DFT results

Crystal & Space group & Method & Result \\
\hline
ScNb2C2 & C2/c, monoclinic & r2SCAN & unscreened Drude plasma frequency ħω_p 2.98 eV; lowest of the three principal unscreened plasma energies 2.34 eV; energy of the lowest-lying plasmon 20.64 eV; solar energy absorption of an opaque layer 46 %; visible light transmittance of a 10 nm film 32 %; hyperbolic spectral bandwidth Δ(ħω) 0.00 eV \\
Ca2LaInN & P4/mmm, tetragonal & r2SCAN+rVV10 & plasma energy 2.90 eV; rms band velocity at the Fermi level 3.45 ×10⁵ m/s; ρ·λ 23.0 ×10⁻¹⁶ Ω m²; ωp,min 2.76 eV; maximum plasma energy ħω_p 2.96 eV; electrical resistivity times electron mean free path (ρ·λ) for transport along the best axis 21.0 ×10⁻¹⁶ Ω m² \\
RbVWO6 & P312 & HSE06 & calculated minimum direct band gap 3.36 eV; calculated E_gap with SO coupling 3.06 eV; calculated minimum direct band gap with spin-orbit coupling 3.30 eV \\
Ta3Rh4Pd & Pmma, orthorhombic & r2SCAN & total DOS at the Fermi energy calculated with SOC 0.69 per eV per atom \\
lead zirconium oxide & R-3c, rhombohedral & r2SCAN & electric field gradient (EFG) Vzz at oxygen nuclei -2.06 ×10²¹ V/m²; η of the EFG at O 0.19; magnitude of CQ(O) 1.27 MHz; highest pure quadrupole resonance frequency of oxygen 0.379 MHz \\
Na3Cr2PaTe6 & C2/m, monoclinic & r2SCAN+rVV10 & N_3d(EF) of Cr in states/(eV·Cr atom) 0.51; N_6d(EF) of Pa in states/(eV·Pa atom) 0.082; N_5f(EF) of Pa in states/(eV·Pa atom) 1.48; N_5s(EF) of Te in states/(eV·Te atom) 0.010; N_5p(EF) of Te in states/(eV·Te atom) 0.14 \\
HgInVCl6 & C2, monoclinic & r2SCAN+U+rVV10 shifted to the HSE06 gap & n(0) 1.90; clamped-ion dielectric permittivity ε(∞) 3.61; real refractive index (589 nm) 1.86; long-wavelength birefringence 0.113; Δn at 589 nm 0.075; threshold energy for direct absorption of 1 per micrometer 1.38 eV \\
LiPb2Br6 & Pnnm, orthorhombic & r2SCAN+rVV10 & density of states at the Fermi level 0.68 per eV per atom \\